c-Si (Fd-3m) at a substitutional Ga doping level of 3.9×10²⁰ cm⁻³ (atomic fraction 0.781%), periodically repeated neutral dopants, lattice constants fixed at the undoped r2SCAN values, no SOC | TASK on r2SCAN geometries (remark: not checked against measurements) | depth of the Fermi level below the VBM (pristine host, same hole density, compensating jellium): 0.187 eV
a-InGaZnO<sub>4</sub> (6.9 OH/nm²), surface Ga atom (bonded to 4 O, and to F of the adsorbate; 1.8 Å below the adsorbate-free surface's top heavy atom) beside reacted NF3 (split into FNO (with O from the slab, with no bond to the surface), F (on Ga and Zn) and F (on Ga)), coverage = 0.86/nm2 | PBEsol ΔSCF on r2SCAN+rVV10 geometries (remark: its lab check passed, but had no case like this; one small patch, and a learned potential made the glass; the surface is metastable, as it has a lower form; its calibration, in a metal, may not carry over; other products may be lower) | Ga 2p3/2 core-level binding energy (CLBE, from the surface's pre-adsorption vacuum level, aligned to one measured peak): 1122.39 eV